Relaxed structures from a DFT study of Al substituting for Ta at the (10-11) twin boundary in WC-type TaN

They can include metastable forms and reference structures, such as a clean host or a free molecule. Learned potentials proposed many of the starting structures, and made any amorphous part.

A slab (1 Al, 128 N and 127 Ta atoms, net moment 5 μB), relaxed in r2SCAN with the first 32 atoms held:
256
Lattice="5.873 7.6913 0 -5.873 7.6913 0 0 0 42.07" pbc="T T F"
Ta -0.737 2.709 19.839
Ta -2.205 6.555 19.839
Ta 0.731 6.555 19.839
Ta 3.668 6.555 19.839
Ta -3.673 10.4 19.839
Ta -0.737 10.4 19.839
Ta 2.2 10.4 19.839
Ta 0.731 14.246 19.839
N -2.205 4.245 19.977
N 0.731 4.245 19.977
N -3.673 8.09 19.977
N -0.737 8.091 19.977
N 2.2 8.091 19.977
N 5.136 8.091 19.977
N -2.205 11.936 19.977
N 0.731 11.936 19.977
Ta -2.205 4.773 21.974
Ta 0.731 4.772 21.974
Ta -3.673 8.618 21.974
Ta -0.737 8.618 21.974
Ta 2.2 8.618 21.974
Ta 5.136 8.618 21.974
Ta -2.205 12.463 21.974
Ta 0.731 12.464 21.974
N -0.737 3.066 22.296
N 2.2 3.066 22.296
N -5.142 6.912 22.296
N -2.205 6.911 22.296
N 0.731 6.911 22.296
N 3.668 6.912 22.296
N -0.737 10.757 22.296
N 2.2 10.757 22.296
Ta 2.177 2.933 6.494
Al -0.732 3.162 6.53
Ta 3.692 6.736 6.52
Ta -2.213 6.793 6.501
Ta 0.741 6.791 6.502
Ta -0.747 10.635 6.504
Ta 2.226 10.634 6.492
Ta 0.706 14.428 6.519
N -2.205 4.679 6.827
N 0.735 4.679 6.828
N -3.691 8.471 6.809
N -0.737 8.469 6.827
N 2.217 8.469 6.808
N -2.206 12.279 6.825
N 0.734 12.282 6.819
N 5.136 8.192 6.861
Ta 0.702 1.254 8.31
Ta -2.218 8.95 8.347
Ta 3.695 8.942 8.309
Ta 0.746 8.95 8.345
Ta -3.666 5.093 8.355
Ta -0.736 5.117 8.356
Ta 2.194 5.093 8.357
Ta -0.737 12.767 8.37
N 2.185 2.899 8.65
N 2.215 10.589 8.644
N -0.737 2.929 8.675
N -5.135 6.727 8.669
N 3.661 6.726 8.671
N -2.213 6.763 8.654
N 0.739 6.763 8.655
N -0.738 10.586 8.651
Ta -2.193 3.41 10.257
Ta 0.72 3.41 10.258
Ta -3.68 7.264 10.261
Ta -0.737 7.265 10.266
Ta 2.206 7.264 10.262
Ta 5.136 7.258 10.262
Ta -2.209 11.101 10.27
Ta 0.736 11.101 10.268
N 0.727 1.211 10.57
N -3.671 5.058 10.586
N -0.737 5.063 10.586
N 2.197 5.058 10.587
N -2.209 8.905 10.581
N 0.735 8.905 10.579
N 3.672 8.902 10.57
N -0.737 12.743 10.59
Ta -0.737 1.73 12.167
Ta -2.206 5.577 12.168
Ta 0.732 5.577 12.168
Ta 3.667 5.576 12.171
Ta -3.677 9.423 12.167
Ta -0.737 9.424 12.17
Ta 2.203 9.423 12.167
Ta 0.732 13.268 12.17
N -2.204 3.374 12.488
N 0.73 3.374 12.488
N -3.675 7.22 12.489
N -0.737 7.221 12.489
N 2.201 7.22 12.489
N 5.136 7.218 12.489
N -2.206 11.064 12.492
N 0.733 11.064 12.491
Ta -0.737 3.893 14.077
Ta 2.199 3.894 14.079
Ta -5.142 7.74 14.078
Ta -2.206 7.74 14.078
Ta 0.732 7.74 14.078
Ta 3.668 7.74 14.078
Ta -0.737 11.585 14.079
Ta 2.201 11.585 14.078
N -0.737 1.69 14.396
N -2.205 5.536 14.396
N 0.731 5.536 14.396
N 3.668 5.535 14.397
N -3.674 9.381 14.396
N -0.737 9.381 14.397
N 2.2 9.381 14.396
N 0.732 13.227 14.397
Ta 0.731 2.212 15.986
Ta -3.673 6.058 15.986
Ta -0.737 6.058 15.985
Ta 2.2 6.058 15.986
Ta -2.205 9.903 15.986
Ta 0.732 9.903 15.986
Ta 3.668 9.904 15.986
Ta -0.737 13.749 15.986
N -0.737 3.85 16.305
N 2.2 3.85 16.305
N -5.142 7.695 16.305
N -2.205 7.696 16.305
N 0.731 7.696 16.305
N 3.668 7.696 16.305
N -0.737 11.541 16.305
N 2.2 11.541 16.305
Ta -2.205 4.365 17.898
Ta 0.731 4.365 17.898
Ta -3.673 8.211 17.898
Ta -0.737 8.211 17.898
Ta 2.2 8.211 17.898
Ta 5.136 8.211 17.898
Ta -2.205 12.056 17.898
Ta 0.732 12.056 17.898
N 0.732 2.168 18.232
N -3.673 6.014 18.232
N -0.737 6.014 18.232
N 2.2 6.014 18.232
N -2.205 9.859 18.231
N 0.732 9.859 18.231
N 3.668 9.859 18.231
N -0.737 13.705 18.232
Ta 0.732 2.603 23.875
Ta -3.673 6.449 23.875
Ta -0.737 6.449 23.875
Ta 2.2 6.449 23.875
Ta -2.205 10.295 23.875
Ta 0.731 10.295 23.875
Ta 3.668 10.295 23.875
Ta -0.737 14.14 23.875
N -2.205 4.807 24.224
N 0.731 4.806 24.224
N 3.668 4.806 24.224
N -3.673 8.652 24.224
N -0.737 8.652 24.224
N 2.2 8.652 24.224
N 5.136 8.652 24.224
N 0.731 12.498 24.224
Ta -0.737 4.291 25.799
Ta 2.2 4.291 25.799
Ta -5.142 8.137 25.799
Ta -2.205 8.137 25.799
Ta 0.732 8.137 25.799
Ta 3.668 8.137 25.799
Ta -0.737 11.982 25.799
Ta 2.2 11.982 25.799
N 0.732 2.65 26.115
N -3.673 6.496 26.115
N -0.737 6.496 26.115
N 2.2 6.496 26.115
N -2.205 10.342 26.115
N 0.732 10.342 26.115
N 3.668 10.342 26.115
N -0.737 14.187 26.115
Ta -0.737 2.131 27.706
Ta -2.205 5.976 27.705
Ta 0.732 5.976 27.705
Ta 3.668 5.976 27.705
Ta -3.673 9.822 27.706
Ta -0.737 9.822 27.706
Ta 2.2 9.822 27.706
Ta 0.732 13.668 27.705
N -0.737 4.333 28.024
N 2.2 4.333 28.024
N -5.141 8.179 28.024
N -2.205 8.179 28.024
N 0.732 8.179 28.024
N 3.668 8.179 28.024
N -0.737 12.025 28.024
N 2.2 12.025 28.024
Ta -2.205 3.814 29.615
Ta 0.732 3.814 29.615
Ta -3.673 7.66 29.614
Ta -0.736 7.66 29.614
Ta 2.2 7.66 29.614
Ta 5.137 7.66 29.615
Ta -2.205 11.505 29.615
Ta 0.732 11.505 29.615
N -0.736 2.172 29.932
N -2.205 6.018 29.931
N 0.732 6.018 29.931
N 3.668 6.018 29.931
N -3.673 9.863 29.932
N -0.736 9.863 29.932
N 2.2 9.863 29.932
N 0.732 13.709 29.931
Ta 0.732 1.65 31.523
Ta -3.673 5.495 31.521
Ta -0.736 5.495 31.521
Ta 2.201 5.495 31.521
Ta -2.204 9.341 31.523
Ta 0.732 9.341 31.523
Ta 3.668 9.342 31.523
Ta -0.736 13.186 31.521
N -2.205 3.859 31.838
N 0.733 3.859 31.838
N -3.673 7.706 31.836
N -0.736 7.706 31.835
N 2.201 7.706 31.837
N 5.137 7.706 31.836
N 0.733 11.55 31.838
N -2.205 11.55 31.838
Ta -0.736 3.342 33.441
Ta 2.201 3.344 33.444
Ta -5.14 7.189 33.438
Ta -2.206 7.188 33.437
Ta 0.735 7.188 33.437
Ta 3.668 7.189 33.438
Ta -0.736 11.032 33.441
Ta 2.2 11.036 33.444
N -3.674 5.542 33.749
N -0.735 5.541 33.745
N 2.202 5.542 33.748
N -0.736 13.233 33.745
N 0.734 1.696 33.756
N -2.204 9.385 33.756
N 0.733 9.386 33.757
N 3.668 9.388 33.757
Ta -0.736 1.093 35.318
Ta -2.198 4.953 35.316
Ta 0.73 4.953 35.316
Ta 3.676 4.956 35.319
Ta -3.67 8.791 35.327
Ta -0.735 8.776 35.318
Ta 2.2 8.793 35.327
Ta 0.723 12.647 35.318
N -0.735 3.519 35.573
N 2.203 3.522 35.581
N -5.14 7.346 35.57
N -2.208 7.338 35.567
N 0.738 7.339 35.568
N 3.668 7.347 35.57
N -0.736 11.207 35.567
N 2.2 11.218 35.583

A slab (1 Al, 128 N and 127 Ta atoms, net moment 4.7 μB), relaxed in r2SCAN with the first 32 atoms held:
256
Lattice="5.873 7.6913 0 -5.873 7.6913 0 0 0 42.07" pbc="T T F"
Ta -0.737 2.709 19.839
Ta -2.205 6.555 19.839
Ta 0.731 6.555 19.839
Ta 3.668 6.555 19.839
Ta -3.673 10.4 19.839
Ta -0.737 10.4 19.839
Ta 2.2 10.4 19.839
Ta 0.731 14.246 19.839
N -2.205 4.245 19.977
N 0.731 4.245 19.977
N -3.673 8.09 19.977
N -0.737 8.091 19.977
N 2.2 8.091 19.977
N 5.136 8.091 19.977
N -2.205 11.936 19.977
N 0.731 11.936 19.977
Ta -2.205 4.773 21.974
Ta 0.731 4.772 21.974
Ta -3.673 8.618 21.974
Ta -0.737 8.618 21.974
Ta 2.2 8.618 21.974
Ta 5.136 8.618 21.974
Ta -2.205 12.463 21.974
Ta 0.731 12.464 21.974
N -0.737 3.066 22.296
N 2.2 3.066 22.296
N -5.142 6.912 22.296
N -2.205 6.911 22.296
N 0.731 6.911 22.296
N 3.668 6.912 22.296
N -0.737 10.757 22.296
N 2.2 10.757 22.296
Ta 2.24 2.97 6.515
Ta -2.229 6.76 6.484
Ta 0.755 6.759 6.483
Ta 3.702 6.772 6.524
Ta -0.737 10.671 6.515
Ta 2.159 10.662 6.515
Ta 0.697 14.464 6.524
N -2.334 4.705 6.778
N 0.86 4.704 6.778
N -3.717 8.527 6.789
N -0.737 8.463 6.826
N 2.243 8.527 6.789
N 5.136 8.277 6.874
N -2.178 12.307 6.864
N 0.705 12.307 6.864
Ta -0.737 4.996 8.232
Ta 0.688 1.281 8.331
Ta -2.213 8.949 8.337
Ta 0.74 8.949 8.337
Ta 3.711 8.972 8.331
Ta -3.685 5.11 8.366
Ta 2.211 5.11 8.366
Ta -0.737 12.79 8.396
N -2.204 6.742 8.626
N 0.73 6.742 8.626
N 2.207 2.915 8.652
N -5.137 6.76 8.674
N 3.663 6.76 8.674
N -0.737 10.589 8.657
N 2.192 10.606 8.652
N -0.737 2.881 8.765
Ta -0.737 7.236 10.234
Ta -2.191 3.412 10.264
Ta 0.717 3.412 10.264
Ta -3.675 7.267 10.26
Ta 2.201 7.267 10.26
Ta 5.136 7.272 10.271
Ta -2.205 11.101 10.275
Ta 0.731 11.101 10.275
N 0.736 1.213 10.58
N -3.675 5.065 10.591
N -0.737 5.054 10.553
N 2.201 5.066 10.591
N -2.201 8.897 10.572
N 0.728 8.897 10.572
N 3.664 8.905 10.58
N -0.737 12.753 10.602
Ta -0.737 1.732 12.176
Ta -2.204 5.577 12.162
Ta 0.73 5.577 12.162
Ta 3.667 5.579 12.174
Ta -3.673 9.422 12.168
Ta -0.737 9.415 12.165
Ta 2.2 9.422 12.168
Ta 0.733 13.27 12.174
N -2.204 3.376 12.492
N 0.731 3.376 12.491
N -3.673 7.22 12.489
N -0.737 7.216 12.477
N 2.199 7.22 12.489
N 5.136 7.219 12.495
N -2.205 11.064 12.494
N 0.732 11.064 12.494
Ta -0.737 3.895 14.078
Ta 2.199 3.894 14.079
Ta -5.141 7.741 14.08
Ta -2.205 7.738 14.076
Ta 0.731 7.738 14.076
Ta 3.667 7.74 14.08
Ta -0.737 11.583 14.079
Ta 2.201 11.585 14.079
N -0.737 1.69 14.399
N -2.205 5.536 14.394
N 0.731 5.536 14.394
N 3.668 5.535 14.398
N -3.673 9.381 14.397
N -0.737 9.379 14.394
N 2.2 9.381 14.397
N 0.732 13.227 14.398
Ta 0.732 2.213 15.987
Ta -3.673 6.058 15.986
Ta -0.737 6.058 15.985
Ta 2.199 6.058 15.986
Ta -2.205 9.902 15.986
Ta 0.731 9.902 15.986
Ta 3.668 9.904 15.987
Ta -0.737 13.749 15.987
N 2.2 3.85 16.305
N -0.737 3.85 16.305
N -5.141 7.695 16.306
N -2.205 7.695 16.304
N 0.731 7.695 16.304
N 3.668 7.695 16.306
N -0.737 11.54 16.305
N 2.2 11.541 16.305
Ta -2.205 4.365 17.898
Ta 0.731 4.365 17.898
Ta -3.673 8.21 17.898
Ta -0.737 8.21 17.897
Ta 2.199 8.21 17.898
Ta 5.136 8.21 17.898
Ta -2.205 12.056 17.898
Ta 0.731 12.056 17.898
N 0.732 2.168 18.232
N -3.673 6.013 18.232
N -0.737 6.014 18.232
N 2.2 6.013 18.232
N -2.205 9.859 18.231
N 0.731 9.859 18.231
N 3.668 9.859 18.232
N -0.737 13.705 18.232
Ta 0.732 2.603 23.875
Ta -3.673 6.449 23.875
Ta -0.737 6.449 23.875
Ta 2.2 6.449 23.875
Ta -2.205 10.295 23.875
Ta 0.731 10.295 23.875
Ta 3.668 10.295 23.875
Ta -0.737 14.14 23.875
N -2.205 4.807 24.223
N 0.731 4.806 24.223
N 3.668 4.806 24.223
N -3.673 8.652 24.223
N -0.737 8.652 24.223
N 2.2 8.652 24.223
N 5.136 8.652 24.223
N 0.731 12.498 24.223
Ta -0.737 4.291 25.799
Ta 2.2 4.291 25.799
Ta -5.141 8.137 25.799
Ta -2.205 8.137 25.799
Ta 0.732 8.137 25.799
Ta 3.668 8.137 25.799
Ta -0.737 11.982 25.798
Ta 2.2 11.982 25.798
N 0.732 2.65 26.115
N -3.673 6.496 26.114
N -0.737 6.496 26.114
N 2.2 6.496 26.114
N -2.205 10.342 26.114
N 0.732 10.342 26.114
N 3.668 10.342 26.114
N -0.737 14.187 26.114
Ta -0.736 2.131 27.706
Ta -2.205 5.976 27.705
Ta 0.732 5.976 27.705
Ta 3.668 5.976 27.705
Ta -3.673 9.822 27.706
Ta -0.737 9.822 27.705
Ta 2.2 9.822 27.705
Ta 0.732 13.667 27.705
N -0.736 4.333 28.024
N 2.199 4.333 28.024
N -5.141 8.179 28.024
N -2.205 8.179 28.024
N 0.732 8.18 28.024
N 3.669 8.179 28.024
N -0.737 12.025 28.024
N 2.2 12.025 28.024
Ta -2.204 3.814 29.615
Ta 0.732 3.814 29.616
Ta -3.673 7.66 29.615
Ta -0.736 7.662 29.614
Ta 2.2 7.661 29.614
Ta 5.137 7.66 29.615
Ta -2.206 11.505 29.615
Ta 0.732 11.505 29.613
N -0.736 2.172 29.933
N -2.204 6.018 29.93
N 0.732 6.019 29.931
N 3.668 6.018 29.93
N -3.673 9.864 29.933
N -0.737 9.864 29.931
N 2.202 9.864 29.931
N 0.732 13.709 29.93
Ta 0.732 1.648 31.527
Ta -3.671 5.491 31.52
Ta -0.734 5.496 31.521
Ta 2.199 5.496 31.522
Ta -2.207 9.342 31.524
Ta 0.732 9.346 31.52
Ta 3.672 9.342 31.525
Ta -0.737 13.182 31.52
N -2.202 3.858 31.838
N 0.732 3.86 31.846
N -3.668 7.705 31.835
N -0.737 7.711 31.832
N 2.201 7.71 31.832
N 5.133 7.705 31.835
N -2.207 11.549 31.837
N 0.733 11.549 31.837
Ta -0.723 3.346 33.446
Ta 2.186 3.346 33.446
Ta -5.14 7.181 33.432
Ta -2.202 7.187 33.433
Ta 0.732 7.209 33.425
Ta 3.668 7.185 33.433
Ta -0.744 11.034 33.442
Ta 2.211 11.035 33.444
N -3.662 5.531 33.745
N -0.743 5.551 33.742
N 2.207 5.551 33.745
N -0.746 13.221 33.745
N 0.732 1.684 33.767
N -2.216 9.387 33.764
N 0.734 9.395 33.758
N 3.679 9.386 33.766
Ta -2.18 4.968 35.319
Ta 3.651 4.959 35.319
Ta -0.747 8.795 35.319
Ta 2.21 8.787 35.323
Ta 0.729 12.62 35.321
Ta -0.714 1.064 35.355
Ta 0.73 5.109 35.352
Ta -3.692 8.757 35.355
N -5.14 7.264 35.517
N -0.69 3.495 35.584
N 2.152 3.491 35.581
N -2.196 7.317 35.566
N 3.667 7.316 35.563
N 0.727 7.354 35.564
N -0.75 11.202 35.574
N 2.219 11.212 35.579
Al 0.732 3.001 36.929

A slab (128 N and 128 Ta atoms, net moment 5.7 μB), relaxed in r2SCAN with the first 32 atoms held:
256
Lattice="5.873 7.6913 0 -5.873 7.6913 0 0 0 42.07" pbc="T T F"
Ta -0.737 2.709 19.839
Ta -2.205 6.555 19.839
Ta 0.731 6.555 19.839
Ta 3.668 6.555 19.839
Ta -3.673 10.4 19.839
Ta -0.737 10.4 19.839
Ta 2.2 10.4 19.839
Ta 0.731 14.246 19.839
N -2.205 4.245 19.977
N 0.731 4.245 19.977
N -3.673 8.09 19.977
N -0.737 8.091 19.977
N 2.2 8.091 19.977
N 5.136 8.091 19.977
N -2.205 11.936 19.977
N 0.731 11.936 19.977
Ta -2.205 4.773 21.974
Ta 0.731 4.772 21.974
Ta -3.673 8.618 21.974
Ta -0.737 8.618 21.974
Ta 2.2 8.618 21.974
Ta 5.136 8.618 21.974
Ta -2.205 12.463 21.974
Ta 0.731 12.464 21.974
N -0.737 3.066 22.296
N 2.2 3.066 22.296
N -5.142 6.912 22.296
N -2.205 6.911 22.296
N 0.731 6.911 22.296
N 3.668 6.912 22.296
N -0.737 10.757 22.296
N 2.2 10.757 22.296
Ta 2.24 2.971 6.515
Ta -2.229 6.76 6.484
Ta 0.755 6.76 6.483
Ta 3.702 6.772 6.524
Ta -0.737 10.671 6.515
Ta 2.159 10.662 6.515
Ta 0.697 14.464 6.524
N -2.334 4.705 6.778
N 0.86 4.705 6.778
N -3.717 8.527 6.789
N -0.737 8.463 6.826
N 2.243 8.527 6.788
N 5.136 8.277 6.874
N -2.178 12.307 6.864
N 0.705 12.307 6.864
Ta -0.737 4.996 8.232
Ta 0.688 1.281 8.331
Ta -2.213 8.949 8.337
Ta 0.74 8.949 8.336
Ta 3.711 8.972 8.331
Ta -3.685 5.11 8.366
Ta 2.211 5.11 8.366
Ta -0.737 12.791 8.396
N -2.204 6.742 8.626
N 0.73 6.742 8.626
N 2.207 2.915 8.652
N -5.137 6.761 8.674
N 3.663 6.761 8.674
N -0.737 10.589 8.657
N 2.192 10.606 8.652
N -0.737 2.881 8.765
Ta -0.737 7.236 10.234
Ta -2.191 3.412 10.264
Ta 0.717 3.412 10.264
Ta -3.675 7.267 10.26
Ta 2.201 7.267 10.26
Ta 5.136 7.273 10.271
Ta -2.205 11.101 10.275
Ta 0.731 11.101 10.275
N 0.736 1.214 10.58
N -3.675 5.066 10.591
N -0.737 5.055 10.553
N 2.201 5.066 10.591
N -2.201 8.897 10.572
N 0.728 8.897 10.572
N 3.664 8.905 10.58
N -0.737 12.753 10.602
Ta -0.737 1.732 12.176
Ta -2.204 5.577 12.162
Ta 0.73 5.577 12.162
Ta 3.667 5.579 12.174
Ta -3.673 9.422 12.168
Ta -0.737 9.415 12.165
Ta 2.2 9.422 12.168
Ta 0.733 13.27 12.174
N -2.204 3.376 12.491
N 0.731 3.376 12.491
N -3.673 7.22 12.489
N -0.737 7.216 12.477
N 2.199 7.22 12.489
N 5.136 7.219 12.495
N -2.205 11.064 12.494
N 0.732 11.064 12.494
Ta -0.737 3.895 14.078
Ta 2.198 3.894 14.079
Ta -5.141 7.741 14.08
Ta -2.205 7.738 14.076
Ta 0.731 7.738 14.076
Ta 3.667 7.741 14.08
Ta -0.737 11.583 14.079
Ta 2.201 11.585 14.079
N -0.737 1.69 14.399
N -2.205 5.536 14.394
N 0.731 5.536 14.394
N 3.667 5.535 14.398
N -3.673 9.381 14.397
N -0.737 9.379 14.394
N 2.2 9.381 14.397
N 0.732 13.227 14.398
Ta 0.732 2.213 15.987
Ta -3.673 6.058 15.986
Ta -0.737 6.058 15.985
Ta 2.199 6.058 15.986
Ta -2.205 9.903 15.986
Ta 0.732 9.903 15.986
Ta 3.668 9.904 15.987
Ta -0.737 13.749 15.987
N 2.2 3.85 16.305
N -0.737 3.85 16.305
N -5.141 7.695 16.306
N -2.205 7.695 16.304
N 0.731 7.695 16.304
N 3.668 7.695 16.306
N -0.737 11.54 16.305
N 2.2 11.541 16.305
Ta -2.205 4.365 17.898
Ta 0.731 4.365 17.898
Ta -3.673 8.21 17.898
Ta -0.737 8.21 17.897
Ta 2.199 8.21 17.898
Ta 5.136 8.211 17.898
Ta -2.205 12.056 17.898
Ta 0.732 12.056 17.898
N 0.732 2.168 18.232
N -3.673 6.013 18.232
N -0.737 6.014 18.232
N 2.2 6.014 18.232
N -2.205 9.859 18.231
N 0.732 9.859 18.231
N 3.668 9.859 18.232
N -0.737 13.705 18.232
Ta 0.731 2.603 23.875
Ta -3.673 6.449 23.875
Ta -0.737 6.449 23.875
Ta 2.2 6.449 23.875
Ta -2.205 10.295 23.875
Ta 0.731 10.295 23.875
Ta 3.668 10.295 23.875
Ta -0.737 14.14 23.875
N -2.205 4.807 24.224
N 0.731 4.806 24.224
N 3.668 4.806 24.224
N -3.673 8.652 24.224
N -0.737 8.652 24.224
N 2.2 8.652 24.224
N 5.136 8.652 24.224
N 0.731 12.498 24.224
Ta -0.737 4.291 25.799
Ta 2.2 4.291 25.799
Ta -5.141 8.137 25.799
Ta -2.205 8.137 25.799
Ta 0.732 8.137 25.799
Ta 3.668 8.137 25.799
Ta -0.737 11.982 25.799
Ta 2.2 11.982 25.799
N 0.732 2.65 26.115
N -3.673 6.496 26.114
N -0.736 6.496 26.115
N 2.2 6.496 26.115
N -2.205 10.342 26.115
N 0.732 10.342 26.115
N 3.668 10.342 26.115
N -0.737 14.187 26.114
Ta -0.737 2.131 27.706
Ta -2.204 5.976 27.705
Ta 0.732 5.976 27.706
Ta 3.668 5.976 27.705
Ta -3.673 9.822 27.706
Ta -0.737 9.823 27.706
Ta 2.2 9.822 27.706
Ta 0.732 13.667 27.705
N -0.736 4.333 28.025
N 2.199 4.333 28.025
N -5.141 8.179 28.024
N -2.205 8.18 28.024
N 0.732 8.18 28.024
N 3.668 8.18 28.024
N -0.737 12.025 28.024
N 2.201 12.025 28.024
Ta -2.203 3.813 29.615
Ta 0.732 3.813 29.616
Ta -3.672 7.66 29.613
Ta -0.736 7.663 29.614
Ta 2.2 7.662 29.615
Ta 5.136 7.66 29.613
Ta -2.206 11.505 29.615
Ta 0.732 11.505 29.615
N -0.736 2.172 29.934
N -2.203 6.018 29.93
N 0.732 6.019 29.932
N 3.667 6.018 29.93
N -3.673 9.864 29.934
N -0.738 9.865 29.934
N 2.202 9.864 29.934
N 0.732 13.708 29.928
Ta 0.732 1.651 31.527
Ta -3.671 5.488 31.516
Ta -0.735 5.495 31.521
Ta 2.199 5.495 31.521
Ta -2.205 9.345 31.528
Ta 0.732 9.35 31.526
Ta 3.669 9.345 31.528
Ta -0.738 13.18 31.518
N -2.205 3.855 31.844
N -3.668 7.706 31.829
N -0.737 7.713 31.83
N 2.201 7.712 31.831
N 5.134 7.705 31.831
N -2.204 11.547 31.844
N 0.732 11.547 31.842
N 0.732 3.854 31.852
Ta -5.137 7.171 33.406
Ta -2.202 7.188 33.427
Ta 0.731 7.213 33.418
Ta 3.665 7.188 33.429
Ta -0.732 3.334 33.451
Ta 2.194 3.335 33.451
Ta -0.744 11.04 33.462
Ta 2.209 11.038 33.462
N 0.731 1.68 33.748
N -3.668 5.54 33.734
N -0.752 5.548 33.733
N 2.215 5.548 33.732
N -0.742 13.232 33.737
N -2.205 9.389 33.777
N 0.733 9.397 33.774
N 3.669 9.386 33.779
Ta -2.178 5.012 35.323
Ta 3.634 5.009 35.322
Ta 0.731 5.118 35.345
Ta -0.75 8.774 35.335
Ta 2.211 8.767 35.335
Ta 0.738 12.653 35.31
Ta -0.688 1.065 35.363
Ta -3.711 8.763 35.359
N -5.142 7.254 35.494
N -0.654 3.454 35.623
N 2.112 3.453 35.627
N -2.195 7.28 35.556
N 0.732 7.327 35.551
N 3.656 7.273 35.557
N -0.762 11.264 35.603
N 2.224 11.256 35.599
Ta 0.716 2.973 36.969
